PET-MAD-S 1.6+D3(BJ) (machine-learned potential) run on monoclinic SnPt2S2Se4 in No. 5 finished: softest optical mode frequency at q = 0 (negative if unstable) = 72.97 cm-1
GGA-PBE run on tetragonal Hf2SnSiO8 in No. 119, neutral Sn-on-Hf antisite defect (Sn_Hf) (8-fold site), 24 atoms per supercell, pure elements as reference (remark: doubtful) finished: defect formation enthalpy ΔHf = 6.6 eV
MACE-MPA-0 (machine-learned potential) run on trigonal Ge2SbAsTe5 in No. 156, neutral Te vacancy (V_Te) (next to 3 Sb), 36 atoms per supercell, pure elements as reference (remark: doubtful: it includes the strain energy of another functional's geometry) finished: defect formation enthalpy ΔHf = 1.0 eV
GGA-PBE run on rhombohedral Cd2SeTe in No. 160, Cd-site Al (Al_Cd) (next to 3 Se and 1 Te), 1 in every 14 substituted finished: substitutional energy = 0.4 eV
GGA-PBEsol run on rhombohedral intermetallic Pt3Ga in No. 166 finished: mean density of states in a window of roughly ±0.4 eV centred on EF = 0.566 states/eV per atom
GGA-PBEsol run on tetragonal niobium tungsten chromium phosphide (NbW2CrP2) in No. 99, (110) slab, thickness t = 9.0 Å (remark: doubtful) finished: workfunction = 4.7 eV
MACE-MPA-0 (machine-learned potential) run on monoclinic aluminum indium gallium antimonide (AlIn3Ga4Sb8) in No. 8 finished: B0 = 45 GPa
rev-vdW-DF2 run on rhombohedral TiHfCN in No. 160, neutral N-on-C antisite defect (N_C), 28 atoms per supercell, pure elements as reference (remark: doubtful: it includes the strain energy of another functional's geometry) finished: defect formation enthalpy ΔHf = -2.0 eV